Calculated properties

Task: estimate the DFT-r2SCAN result for quadruple perovskite Cu3Mn4ThO12.
Answer: bulk modulus 223 GPa

Task: estimate the r2SCAN+rVV10 result for tetragonal phosphonium bromide [P4/nmm, no. 129].
Answer: bulk modulus 21 GPa